## InGaZnO₄ in the amorphous phase, O atom (of a hydroxyl; neighbours Zn at 2.05 Å (which has 4 O), Zn at 2.09 Å (5 O), In at 2.28 Å (6 O); H at 0.971 Å; 0.97 Å from the defect) at interstitial H (charge +1; as a hydroxyl; nearest metals Zn at 2.3 Å, Zn at 2.3 Å, Zn at 2.5 Å, In at 2.6 Å and Ga at 2.9 Å)
HSE06 ΔSCF on r²SCAN geometries results
remark: a learned potential made the glass; without the cell's charged background, about 0.2 eV higher per unit of positive charge
core-level O 1s binding-energy shift (relative to its element's mean in the defect-free film): 1.93 eV

## amorphous multicomponent oxide with In, Ga and Zn cations in a mole ratio of 3:1:1, O atom (neighbours Ga at 1.82 Å (which has 4 O), In at 2.07 Å (5 O), In at 2.09 Å (6 O)), quenched sample no. 4, free of defects
r²SCAN ΔSCF results
remark: not checked against measurements; a learned potential made the glass
core-level O 1s binding-energy shift (relative to its element's mean in the defect-free film): 0.22 eV

## MgO, B replacing Mg paired with H in an interstitial position, charge +2, atom: O with 1 H at 0.98 Å and 5 Mg at 2.14 to 2.19 Å, 1.0 Å from the defect
r²SCAN ΔSCF results
remark: such values missed their lab check
core-level O 1s binding-energy shift (relative to the perfect crystal): 3.20 eV
initial-state part of the O 1s shift (relative to the perfect crystal): 2.74 eV
final-state (screening) part of the O 1s shift (relative to the perfect crystal): 0.46 eV

## amorphous HfO2 on amorphous In2O3, O atom (bonded to 3 In at 2.05 to 2.16 Å; 2.5 Å from the defect's centre; 2.7 Å into the amorphous In2O3 from the interface) at an O vacancy with added NH (charge +2; 1.3 Å into the amorphous In2O3 from the interface) in a stack
HSE06 ΔSCF results
remark: atoms' shifts narrowly missed their lab check; one small model of the interface; includes a wider rearrangement of the stack
core-level O 1s binding-energy shift (relative to the same atom without the defect): 0.02 eV

## amorphous Al2O3 with 7.2 OH per nm², O atom (bonded to C and Hf, and to Al of the surface; O-C 1.42 Å, O-Hf 2.23 Å, O-surface Al 1.78 Å) of intact adsorbed Hf(OMe)4, coverage 0.90 per nm²
PBEsol ΔSCF on r²SCAN+rVV10 geometries results
remark: not checked against measurements; one small patch, and a learned potential made the glass; the surface is metastable, as it has a lower form; partly dissociated, with a bond stretched by over 18%; a bond of the surface opens
core-level O 1s binding-energy shift (relative to O bonded to C and Hf in gaseous Hf(OMe)4): 0.15 eV

## amorphous multicomponent oxide with In, Ga and Zn cations in a mole ratio of 1:3:2, O atom (neighbours Ga at 1.88 Å (which has 4 O), Ga at 1.98 Å (4 O), Zn at 2.03 Å (4 O); 2.73 Å from the defect) at interstitial H (charge -1; as H on metal; nearest metals Ga at 1.6 Å, Zn at 2.0 Å, Ga at 2.6 Å, Ga at 2.9 Å and Ga at 3.0 Å)
LAK ΔSCF on r²SCAN geometries results
remark: not checked against measurements; a learned potential made the glass; usually not the lowest form at this charge; without the cell's charged background, about 0.2 eV higher per unit of positive charge
core-level O 1s binding-energy shift (relative to its element's mean in the defect-free film): -0.05 eV

## bare C54-TiSi2(001), O atom (bonded to O, and to Ti of the surface) of intact adsorbed O2, coverage 0.64 per nm²
r²SCAN ΔSCF on r²SCAN+rVV10 geometries results
remark: not checked against measurements; the thin slab distorts; the surface is metastable, as it has a lower form; at best metastable, as a reacted form is lower
core-level O 1s binding-energy shift (relative to O bonded to 2 H in gaseous H2O, after adding the adsorbate-free surface's work function): -4.96 eV
initial-state part of the O 1s shift (relative to O bonded to 2 H in gaseous H2O, after adding the adsorbate-free surface's work function): 0.89 eV
final-state (screening) part of the O 1s shift (relative to O bonded to 2 H in gaseous H2O, after adding the adsorbate-free surface's work function): -5.85 eV

## amorphous In-Ga-Zn oxide (In:Ga:Zn = 4:2:3), O atom (neighbours In at 2.10 Å (which has 5 O), In at 2.15 Å (5 O), In at 2.21 Å (5 O), In at 2.52 Å (6 O); 2.56 Å from the defect) at an O vacancy (charge 0; the missing O was bonded to 3 In; nearest metals In at 1.5 Å, In at 2.1 Å, In at 2.5 Å, Zn at 2.8 Å and Zn at 3.3 Å)
HSE06 ΔSCF on r²SCAN geometries results
remark: not checked against measurements; a learned potential made the glass
core-level O 1s binding-energy shift (relative to its element's mean in the defect-free film): -0.74 eV